MgGeO2 in P4mm was studied in r2SCAN, where its conduction-band effective mass equals 0.54 m0.
Within PW91, tetragonal TiCrCN in P4/mmm (-1% uniaxial strain parallel to [100]) (remark: not the ground state) is found to have a D(E) averaged from about 0.2 eV below to about 0.2 eV above EF of 0.591 states/eV per atom, an average electron speed at the Fermi level of 3.376 10⁵ m/s, a spin polarization near EF of 45.98 % and a largest local magnetic moment (spin contribution) of 1.806 μB.
As measured, Cu (Fm-3m) at ambient pressure has a band gap of 0 eV (a metal, no gap). Cu in Fm-3m (at 12 GPa) was studied in LDA, where its calculated energy gap equals 0.0 eV.
orthorhombic Cd₃SSeTe in Imm2 was studied in PBEsol, where its conduction-band effective mass equals 0.06 m0.
Within PBEsol, rhombohedral AlScIn₂N₄ in R3m (-0.5% equibiaxial strain in (0001)) is found to have a strain-induced change in total energy of 0.895 meV atom⁻¹ and an average in-plane normal stress (+ tensile, − compressive) of -2.360 GPa.
trigonal Cu₂AgNi in P3̄m1 was studied in WC, where its D(E) averaged from about 0.2 eV below to about 0.2 eV above EF equals 0.533 states/eV per atom, its average electron speed at the Fermi level equals 5.361 10⁵ m/s and its spin polarization near EF equals -18.40 %.
Within PBEsol, an atomically thin sheet of TiHfSe₂Te₂ (+2.4% in-plane uniaxial strain perpendicular to the shortest lattice vector) is found to have a D(E) averaged from about 0.2 eV below to about 0.2 eV above EF of 0.271 states/eV per atom.
B2 CdSr was studied in PBEsol+D3(BJ), where its calculated energy gap equals 0.0 eV.